First-principles data

- trigonal Sc2GeSb2Te7 (P-3m1, #164), Te-site Br (next to 3 Sc), 1/21 substitution: r2SCAN+rVV10 (remark: doubtful) net μ_spin per cell 1 μ_B, maximum local spin moment 0.205 μ_B
- monoclinic Rb2AcLaS4 (P2/m, #10), S-site Sb (next to 2 Ac, 1 La and 3 Rb), 1/16 substitution: DFT (PBEsol) net μ_spin per cell 1 μ_B, maximum local spin moment 0.491 μ_B
- trirutile Ta2VO6, vanadium-site Ni, 1/4 substitution: WC (remark: not the ground state; doubtful: the moment doesn't fit the electron count, so bands are partly filled on this k-mesh) net μ_spin per cell 10.08 μ_B, maximum local spin moment 2.288 μ_B
- orthorhombic In5GaP5Sb (Pmm2, #25), P-site Si (site 3 of 5), 1/20 substitution: DFT (PBEsol) (remark: doubtful) net μ_spin per cell 0.337 μ_B, maximum local spin moment 0.047 μ_B
- cubic Sr6TiO8 (Fm-3m, #225), Sr-site K, 1/12 substitution: vdW-DF-cx (remark: doubtful) net μ_spin per cell 0.966 μ_B
- trigonal Co2Ga2Sn (P-3m1, #164), neutral vacant Ga site, supercell of 30 atoms: DFT (r2SCAN) (remark: doubtful) net μ_spin per cell 4.89 μ_B, maximum local spin moment 0.936 μ_B
- rock-salt magnesium selenide, Mg-site Mn, 1/27 substitution: DFT (r2SCAN) net μ_spin per cell 5 μ_B, maximum local spin moment 4.553 μ_B
- monoclinic ordered CdIn0.5Al1.5O4 (Cm, #8), Cd-site Ag (site 2 of 2), 1/4 substitution: DFT (r2SCAN) net μ_spin per cell 1 μ_B, maximum local spin moment 0.311 μ_B